Compound; Symmetry; Theory; Remark; Energy of mixing from ZrTi3S8 and MoTi3S8 in the Cmmm structure [meV/atom]
Ti6MoZrS16; Immm, orthorhombic; PBEsol; doubtful: it includes the strain energy of another functional's geometry; 3.328